Computed values

compound, symmetry, method, density [g/cm³], energy above competing phases [meV/atom], cohesive energy [eV/atom], states at Fermi level [per eV per atom]
Sc2AuZn, P4/mmm, r2SCAN+rVV10, 7.84, -9, 4.13, 0.37